| crystal | case | functional | remark | Q_Bader of Hf (ground state) [e] | Bader atomic charge q(Hf) in the core-hole final state, hole charge counted [e] |
|---|---|---|---|---|---|
| hydroxylated (-111) surface of monoclinic HfO2 with 2.3 terminal and 2.3 bridging OH groups per nm² | surface Hf atom (bonded to 5 O; 1.6 Å below the adsorbate-free surface's top heavy atom) beside the adsorbed product of the step O-H* + (O)2Hf(NEtMe)2* → (O)3Hf(NEtMe)* + HNEtMe (earlier: Hf(NEtMe)4 binds at O-H and loses NEtMe as HNEtMe, then the grafted group loses NEtMe as HNEtMe to another O-H), coverage 0.76 per nm² | r²SCAN on r²SCAN+rVV10 geometries | the product may have lower forms | 2.57 | 2.71 |